Simulation summary

When the reaction [C3H7O]* + HfCp(NMe2)3 → NMe2* + [C3H7O]Hf(C5H5)(NMe2)2 (HfCp(NMe2)3 = (cyclopentadienyl)tris(dimethylamido)hafnium) at a full inhibitor layer of isopropanol (bound by iPrOH → C3H7O* + ½ H2; 3.8 per nm²) on clean Ru(0001) surface (1.57 nm² of surface per supercell) is calculated with optB88-vdW//r²SCAN+rVV10 (remark: not checked against measurements; the separated products may be too high), the net reaction energy with reactants and products at infinite separation is -0.06 eV.

When the reaction BHCl* → BH* + Cl* on Mo(110) is calculated with r²SCAN+rVV10//rev-vdW-DF2 (remark: not checked against measurements), the energy change of the surface reaction, each species adsorbed on its own is -0.93 eV.